First-principles data

gaseous NbMe2, name: dimethylniobium by r²SCAN-D4//ωB97X-D3(BJ) (remark: the doublet is spin-contaminated, so the true gap may differ much) -> electronic spin-state splitting E_doublet − E_quartet 0.32 eV